{"formula": "amorphous Al2O3 with 7.2 OH per nm²", "case": "reaction O-H* + Mo(PhEt)2 → O-Mo(PhEt)(PhEt·H)* (Mo(PhEt)2 = bis(ethylbenzene)molybdenum) at a full inhibitor layer of acetic acid (bound by AcOH + OH* → C2H3O2* + H2O; 5.4 per nm²), 1.11 nm² cell", "xc": "HSE06-D3(BJ)//r2SCAN+rVV10", "remark": "not checked against measurements; an unconfirmed saddle; one patch of a glass that a learned potential made; the reference layer relaxed to a lower form; the slab has a lower form", "transition-state energy relative to the separated reactants [eV]": 4.49, "activation energy Ea referenced to the adsorbed state [eV]": 5.29, "change in transition-state energy due to the inhibitor (inhibited − uninhibited, most favorable site on each) [eV]": 4.14}
{"formula": "clean ruthenium (0001) surface", "case": "reaction HfCp2Cl2 → Hf(C5H5)2Cl* + Cl* (HfCp2Cl2 = dichlorobis(cyclopentadienyl)hafnium) at a full inhibitor layer of (dimethylamino)trimethylsilane (bound by SiMe3(NMe2) → SiC5H14N* + ½ H2; 1.9 per nm²), 1.57 nm² supercell", "xc": "optB88-vdW//r2SCAN+rVV10", "remark": "not checked against measurements; an unconfirmed saddle; the inhibitors move aside, over an unknown barrier", "transition-state energy relative to the separated reactants [eV]": 0.10, "activation energy Ea referenced to the adsorbed state [eV]": 0.81, "change in transition-state energy due to the inhibitor (inhibited − uninhibited, most favorable site on each) [eV]": 1.63}
{"formula": "clean molybdenum (110) surface", "case": "reaction [S]* + Mo(CO)6 → [S]Mo(CO)5* + CO at a full inhibitor layer of benzenethiol (bound by PhSH → C6H5* + S* + ½ H2; 2.0 per nm²), 1.54 nm² supercell", "xc": "r2SCAN+rVV10", "remark": "not checked against measurements; an unconfirmed saddle", "transition-state energy relative to the separated reactants [eV]": -0.05, "activation energy Ea referenced to the adsorbed state [eV]": 0.46}
{"formula": "bare TiN(100)", "case": "reaction WF6 → WF5* + F* at a full inhibitor layer of acetylacetone (enol) (bound by Hacac → C5H7O2* + ½ H2; 3.4 per nm²), 1.78 nm² cell", "xc": "optB88-vdW//r2SCAN+rVV10", "remark": "not checked against measurements", "transition-state energy relative to the separated reactants [eV]": 1.07, "change in transition-state energy due to the inhibitor (inhibited − uninhibited, most favorable site on each) [eV]": 3.72}
{"formula": "amorphous SiO₂ containing one OH for every six silicon atoms (simulated as Si₃₆O₇₅H₆)", "case": "reaction Si-O + NH3 → Si-NH2 + H-O of one molecule with one Si-O bond, one representative site, d(Si–O) = 1.62 Å, ∠Si–O–Si = 137°, attacked Si bound to 4 O, leaving O to 2 Si", "xc": "r2SCAN+rVV10", "remark": "barely checked against measurements; the glass is a bond-switching model; probably about 0.2 eV too low, to judge by coupled cluster on molecules", "barrier height ΔE‡ relative to the infinitely separated molecule and glass [eV]": 1.53, "activation energy relative to the molecule's lowest-energy state next to the bond [eV]": 1.74}
{"formula": "a-Si₃N₄ with 4.3 NH₂/nm² and 4.3 NH/nm²", "case": "reaction N-[C6H12BO2]* + MoO2Cl2 → N-MoOCl2(O[C6H12BO2])* at a full inhibitor layer of pinacolborane (bound by HBpin + H* → BC6H12O2* + H2; 1.7 per nm²), 1.16 nm² supercell", "xc": "rev-vdW-DF2//r2SCAN+rVV10", "remark": "not checked against measurements; its edge-sharing tetrahedra may be unusually reactive; one patch of a glass that a learned potential made; the slab has a lower form", "transition-state energy relative to the separated reactants [eV]": 0.77, "activation energy Ea referenced to the adsorbed state [eV]": 1.39, "reaction energy before product desorption, relative to the separated reactants [eV]": -0.46}
{"formula": "clean tungsten (110) surface", "case": "reaction [C2H3O2]* + MoCp2H2 → H* + [C2H3O2]MoH(C5H5)2* (MoCp2H2 = bis(cyclopentadienyl)dihydridomolybdenum) at a full inhibitor layer of acetic acid (bound by AcOH → C2H3O2* + ½ H2; 7.4 per nm²), 1.48 nm² supercell", "xc": "rev-vdW-DF2//r2SCAN+rVV10", "remark": "not checked against measurements; from a constrained structure, not a true saddle", "transition-state energy relative to the separated reactants [eV]": 8.86, "activation energy Ea referenced to the adsorbed state [eV]": 9.30}
{"formula": "bare Cu(111)", "case": "reaction [C2H2O2]H* + RuO4 → [C2H2O2]ORuO2(OH)* at a full inhibitor layer of acetic acid (bound by AcOH → C2H3O2* + ½ H2; 6.7 per nm²), 1.48 nm² cell", "xc": "r2SCAN+rVV10", "remark": "not checked against measurements; from a constrained structure, not a true saddle", "transition-state energy relative to the separated reactants [eV]": -0.72}
{"formula": "amorphous SiO2 with 4.1 OH per nm²", "case": "reaction O-H* + HfCl4 → O-HfCl3* + HCl at a full inhibitor layer of bis(dimethylamino)dimethylsilane (bound by SiMe2(NMe2)2 + H* → SiC4H12N* + C2H7N; 2.1 per nm²), less one molecule per cell,, 1.45 nm² cell", "xc": "rev-vdW-DF2//r2SCAN+rVV10", "remark": "not checked against measurements; an unconfirmed saddle; one patch of a glass that a learned potential made; the reference layer relaxed to a lower form; the slab has a lower form", "transition-state energy relative to the separated reactants [eV]": -0.20, "activation energy Ea referenced to the adsorbed state [eV]": 0.62, "change in transition-state energy due to the inhibitor (inhibited − uninhibited, most favorable site on each) [eV]": 0.27}
{"formula": "Si₃₀B₈O₇₂ model of borosilicate glass with four B for every 15 Si", "case": "reaction B-O + NH3 → B-NH2 + H-O of one molecule with one B-O bond, attack on B with 3 O ligands, at one bond of length 1.37 Å selected for a low TS, leaving O attached to 1 B and 1 Si at 124° relative to the bond", "xc": "PBE0-D3(BJ) on r2SCAN+rVV10 geometries", "remark": "barely checked against measurements; the glass is a bond-switching model; probably about 0.2 eV too low, to judge by coupled cluster on molecules", "barrier height ΔE‡ relative to the infinitely separated molecule and glass [eV]": 0.32, "activation energy relative to the molecule's lowest-energy state next to the bond [eV]": 1.39}
{"formula": "clean platinum (111) surface", "case": "reaction Hf(NMe2)4 → C8H23HfN4* + H* (by C-H scission; Hf(NMe2)4 = tetrakis(dimethylamido)hafnium) at a full inhibitor layer of acetylacetone (enol) (bound by Hacac → C5H7O2* + ½ H2; 2.4 per nm²), 1.67 nm² supercell", "xc": "r2SCAN+rVV10", "remark": "not checked against measurements", "transition-state energy relative to the separated reactants [eV]": -0.33, "activation energy Ea referenced to the adsorbed state [eV]": 0.55, "change in transition-state energy due to the inhibitor (inhibited − uninhibited, most favorable site on each) [eV]": 3.20, "reaction energy before product desorption, relative to the separated reactants [eV]": -0.96}
{"formula": "a-HfO₂ with a surface OH coverage of 6.7 per nm²", "case": "reaction O-H* + Hf(MeCp)2Me2 → O-Hf(MeCp)Me2* + MeCpH (Hf(MeCp)2Me2 = dimethylbis(methylcyclopentadienyl)hafnium) at a full inhibitor layer of bis(dimethylamino)dimethylsilane (bound by SiMe2(NMe2)2 + H* → SiC4H12N* + C2H7N; 1.7 per nm²), 1.19 nm² supercell", "xc": "optB88-vdW//r2SCAN+rVV10", "remark": "not checked against measurements; a higher saddle may lie on the way; a surface atom is drawn up, over an unknown barrier; an unconfirmed saddle; one patch of a glass that a learned potential made", "transition-state energy relative to the separated reactants [eV]": 2.10, "change in transition-state energy due to the inhibitor (inhibited − uninhibited, most favorable site on each) [eV]": 2.31}
{"formula": "non-crystalline SiCN hydrogenated to 39 at.% H (cell formula Si₃₆N₂₂C₂₈H₅₄)", "case": "reaction Si-H + H2O → Si-OH + H2 of one molecule with one Si-H bond, scission of one typical 1.5 Å bond, first shell of attacked Si: 1 H + 1 N + 2 C, of departing H: 1 Si", "xc": "rev-vdW-DF2 on r2SCAN+rVV10 geometries", "remark": "barely checked against measurements; the glass is a bond-switching model; probably about 0.2 eV too low, to judge by coupled cluster on molecules", "barrier height ΔE‡ relative to the infinitely separated molecule and glass [eV]": 1.49, "activation energy relative to the molecule's lowest-energy state next to the bond [eV]": 1.92}
{"formula": "amorphous WO₃ with 4.1 OH/nm² (model of the native oxide on W)", "case": "reaction Ru(cymene)(chd) → Ru(cymene)* + chd (Ru(cymene)(chd) = (1,3-cyclohexadiene)(p-cymene)ruthenium), 1.46 nm² supercell", "xc": "r2SCAN+rVV10", "remark": "this method missed its lab check on barriers; a lower path may exist; from a constrained structure, not a true saddle; one patch of a glass that a learned potential made", "transition-state energy relative to the separated reactants [eV]": 0.76}
{"formula": "non-crystalline HfSiO₄", "case": "reaction Hf-O + NH3 → Hf-NH2 + H-O of one molecule with one Hf-O bond, attack at the Hf of one HfO6 unit, on a typical 2.07 Å bond whose leaving O is linked to 1 Si and 2 Hf at 100° and 141° to it", "xc": "PBE0-D3(BJ) on r2SCAN+rVV10 geometries", "remark": "barely checked against measurements; a learned potential made the glass; probably about 0.2 eV too low, to judge by coupled cluster on molecules; the search is unsure in glasses with a metal; the attacked bond doesn't fully break", "barrier height ΔE‡ relative to the infinitely separated molecule and glass [eV]": 1.38, "activation energy relative to the molecule's lowest-energy state next to the bond [eV]": 1.77}
{"formula": "hydroxylated monoclinic ZrO₂(-111) with 4.5 bridging OH nm⁻²", "case": "reaction O-H* + SiMe3(NMe2) → O-SiMe3* + HNMe2 (SiMe3(NMe2) = (dimethylamino)trimethylsilane), 1.33 nm² supercell", "xc": "HSE06-D3(BJ)//r2SCAN+rVV10", "remark": "r2SCAN+rVV10 missed its lab check on barriers", "transition-state energy relative to the separated reactants [eV]": -0.39}